Calculated properties

We ran RPBE at r2SCAN's lattice on C on O's site next to Sr on Hf's site in monoclinic HfO2 (space group P21/c) (charge +4, at a 3-fold site of O, C1 symmetry) and found that its interatomic distance d_C–O from the defect C, averaged over 3 adjacent O atoms is 1.294 Å.

We ran RPBE at r2SCAN's lattice on the (Cl_O–C_Al) defect complex in alpha-alumina (space group R-3c) (charge +2, C1 symmetry) and found that its interatomic distance d_C–O from the defect C, averaged over 3 adjacent O atoms is 1.300 Å.

We ran RPBE at r2SCAN's lattice on the (N_O–C_Si) defect complex in α-quartz silica (space group P3221) (charge 0, C1 symmetry) and found that its interatomic distance d_C–O from the defect C, averaged over 3 adjacent O atoms is 1.417 Å and its N–C bond length at the defect is 1.427 Å.